DFT results

trigonal potassium fluorogermanate (0001) surface, terminated by K over 3 F, from the bulk band edges; DFT-HSE06; electron affinity: 0.8 eV
TmVO4 (I41/amd), (100) surface, ending in O over TmVO2, from the bulk band edges; DFT-r2SCAN (remark: 4f levels left out); electron affinity: 4.7 eV
ScBi3O6 (10-10) surface (R-3, No. 148), terminated by Bi over Bi, O (out of 3 O), O, 2 O (out of 3 O) and BiO, from the bulk band edges; DFT-r2SCAN; electron affinity: 2.1 eV
IrCo2O6 (101) surface (P4_2/mnm, No. 136), terminated by O over Co, O and O, from the bulk band edges; DFT-HSE06; electron affinity: 5.5 eV
AuSrBaAs (111) surface (F-43m, No. 216), terminated by a half-occupied layer of Au over Ba, from the bulk band edges; r²SCAN+rVV10; electron affinity: 2.3 eV
tin sesquiselenide (001) surface (Pnma, No. 62), terminated by Se over Sn, from the bulk band edges; r²SCAN+rVV10; electron affinity: 4.9 eV
SnBa2Te2Se2 (10-1) surface (P2_1/m, No. 11), terminated by Ba over Te, from the bulk band edges; r²SCAN+rVV10; electron affinity: 3.2 eV
CsP7 (100) surface (Pbcm, No. 57), terminated by P over 2 P, from the bulk band edges; r²SCAN+rVV10; electron affinity: 2.9 eV
BaGeS3 (001) surface (P2_1/c, No. 14), terminated by BaS over S, from the bulk band edges; r²SCAN+rVV10; electron affinity: 2.4 eV
Ba2P7Br (100) surface (P2_1/m, No. 11), terminated by Ba over Br, from the bulk band edges; r²SCAN+rVV10; electron affinity: 2.2 eV
Sn2PdRuNb2 (110) surface (I-42d, No. 122), terminated by Sn2PdRuNb2 over Sn2PdRuNb2, from the bulk band edges; DFT-r2SCAN; electron affinity: 3.9 eV
C2H6CdO6 (P21/c), (010) surface, ending in HO over O, from the bulk band edges; DFT-HSE06; electron affinity: 1.6 eV
AlIn3As4 (210) surface (P-43m, No. 215), terminated by a half-occupied layer of In over As, from the bulk band edges; r²SCAN+rVV10; electron affinity: 4.5 eV
Ga2Sr2S5 (100) surface (Pbca, No. 61), terminated by a half-occupied layer of Sr2S2 over S, from the bulk band edges; DFT-HSE06; electron affinity: 2.0 eV
Ag3Ga2AlSe6 (I-4), (110) surface, ending in 3 Se over Ag3GaAl2, from the bulk band edges; DFT-HSE06; electron affinity: 4.5 eV
β-germanium monotelluride (311) surface, terminated by a half-occupied layer of Ge over Te, from the bulk band edges; r²SCAN+rVV10; electron affinity: 4.3 eV; vs observed: GeTe (R3m): electron affinity 4.2 eV (2e+20 carriers per cm³, from Al-Al2O3-GeTe junction, tunnelling)